When a (110)-cut slab of ordered MgZr0.5Ti0.5 (about 8 Å thick, with Li for the outermost Mg) is calculated with DFT-PBEsol, the net magnetic moment μ is 0.23 Bohr magnetons per atom.

We ran rVV10 on a 2D form of FeNiTe (space group P-3m1) (1 layer) (remark: doubtful: differences from other cells or methods may come from unequal k-meshes, smearings or other settings) and found that its net magnetic moment μ is 0.84 Bohr magnetons per atom.

When a (100)-cut slab of FePt2Ni8 (about 12 Å thick (on the ordered crystal's own axes)) is calculated with AM05, the net magnetic moment μ is 0.80 Bohr magnetons per atom.

When LaRuSbO6(11-20) surface (space group P312) (7.9 Å film) is calculated with DFT-PBEsol, the net magnetic moment μ is 0.21 Bohr magnetons per atom.

We ran DFT-r2SCAN on the (100) surface of CoNi4Cu5 (space group C2/m) (12.4 Å film) and found that its net magnetic moment μ is 0.40 Bohr magnetons per atom.

When perovskite InCrO3(001) surface (7.7 Å film) is calculated with HLE17 (remark: not the ground state), the net magnetic moment μ is 0.60 Bohr magnetons per atom.

When RbUO3 (space group Pm-3m) is calculated with DFT-r2SCAN, the net magnetic moment μ is 0.20 Bohr magnetons per atom.

We ran DFT-PBEsol on ordered FeCo2Si0.5Ge1.5 (space group Pmm2) and found that its net magnetic moment μ is 0.50 Bohr magnetons per atom.

We ran DFT-HSE06 on Sc2V2As3PO16 (space group Cm) and found that its net magnetic moment μ is 0.17 Bohr magnetons per atom.

When Cu2MnSiS4(100) surface (space group I-42m) (5.3 Å film) is calculated with HISS, the net magnetic moment μ is 0.62 Bohr magnetons per atom.

We ran BLYP on the (110) surface of NaMnSi2O6 (space group C2/c) (12.6 Å film) and found that its net magnetic moment μ is 0.40 Bohr magnetons per atom.

We ran DFT-HSE06 on LiTl2TiCl6(10-10) surface (space group R-3) (8.0 Å film) and found that its net magnetic moment μ is 0.10 Bohr magnetons per atom.

When the (0001) surface of RhCo4 (space group R-3m) (10.1 Å film) is calculated with DFT-PBEsol, the net magnetic moment μ is 1.46 Bohr magnetons per atom.

We ran r2SCAN+rVV10 on A15 Fe(001) surface (7.2 Å film) and found that its net magnetic moment μ is 2.81 Bohr magnetons per atom.

We ran DFT-r2SCAN on MoCo3(100) surface (space group Pmmn) (6.0 Å film) (remark: doubtful) and found that its net magnetic moment μ is 0.68 Bohr magnetons per atom.

When Fe3CoNi2Ge3 (space group Amm2) is calculated with r2SCAN+rVV10, the net magnetic moment μ is 0.91 Bohr magnetons per atom.